compound; space group; case; functional; remark; specific surface energy [J m⁻²]
MnPdGe; P-62m; (20-21) surface; r2SCAN meta-GGA; -; 1.1
Zr2Ga3; Fdd2, no. 43; (151)-oriented surface; r2SCAN meta-GGA; -; 1.7
Rb2HfTe3O12; R-3m; (10-11) surface; r2SCAN meta-GGA; may be polar; 1.1
Lu4Mg3O9; R32, no. 155; (0001)-oriented surface; r2SCAN meta-GGA; -; 1.3
LiPd4Cd8; I4/mmm, no. 139; (101)-oriented surface; r2SCAN meta-GGA; -; 0.9
YCoSi2; Cmcm, no. 63; (131)-oriented surface, spin polarization neglected; r2SCAN meta-GGA; -; 1.5
Ca3Lu4O9; R32, no. 155; (0001)-oriented surface; r2SCAN meta-GGA; -; 1.4
Fe2Co3; I4/mmm, no. 139; (105)-oriented surface; r2SCAN meta-GGA; -; 2.7